{"formula": "CaTh2O5", "sg": "P21/c", "xc": "HSE06", "calculated band gap E_g [eV]": 5.6}
{"formula": "ScGeTe3", "sg": "R-3", "xc": "HSE06", "calculated band gap E_g [eV]": 1.1}
{"formula": "In5Ge5Si5AsP4", "sg": "Pmn21", "xc": "r2SCAN+rVV10", "calculated band gap E_g [eV]": 0.9}
{"formula": "Sr2CaPbSe4", "sg": "P4/mmm", "xc": "HSE06", "calculated band gap E_g [eV]": 1.7}
{"formula": "Ti2GaCuO6", "sg": "C2/m", "xc": "DD-r2SCANH with spin-orbit coupling", "calculated band gap E_g [eV]": 2.4}
{"formula": "SnNH3BrCl", "sg": "P1", "xc": "HSE06", "calculated band gap E_g [eV]": 3.7}
{"formula": "Ir2BiSbS2", "sg": "P21", "xc": "r²SCAN", "calculated band gap E_g [eV]": 1.1}
{"formula": "LaAuO2", "sg": "R-3m", "xc": "G0W0 with spin-orbit coupling", "calculated band gap E_g [eV]": 3.8}